DFT results

According to OFR2, Pb2ZnSnTe4 [R-3m] (remark: doubtful: it includes the strain energy of another functional's geometry) has a ΔE_f of -0.32 eV/atom.